monoclinic lithium indium pyrophosphate [#4], electron carriers
functional: HSE06 with spin–orbit coupling
Seebeck coefficient S at T = 600 K and doping concentration 1e+18 cm⁻³: -504 μV K⁻¹
Seebeck coefficient S at T = 600 K and doping concentration 1e+19 cm⁻³: -308 μV K⁻¹
Seebeck coefficient S at T = 600 K and doping concentration 1e+20 cm⁻³: -132 μV K⁻¹